DFT results

r²SCAN+rVV10 run on β-Si3N4(0001) with 6.0 × 10¹⁴ NH2/cm² and 6.0 × 10¹⁴ NH/cm², etch step (*N)2(*NH)SiF + HCl(g) + NH3(g) → (*N)2SiClF···*NH2 + NH3(g) (HCl adding across the Si-N back bond (to *NH), with NH3 as the proton's relay), 1.50 nm² cell (remark: a proton is already shared or passed in the adsorbed state) finished: zero-point correction to the co-adsorption energy of both molecules before reaction = 0.25 eV
r²SCAN+rVV10 run on OH-terminated α-cristobalite SiO2(101) with 4.9 OH nm⁻² as single silanols, reaction O-SiCl3* + H2O + pyridine → O-SiCl2(OH)* + pyridine·HCl (co-reactant's ligand exchange; following O-H* + SiCl4 → O-SiCl3* + HCl; the grafted Si is bonded to one O of the surface), 1.63 nm² cell finished: zero-point correction to the co-adsorption energy of both molecules before reaction = 0.16 eV, zero-point correction to the reaction energy (from the separated reactants to the separated products) = 0.00 eV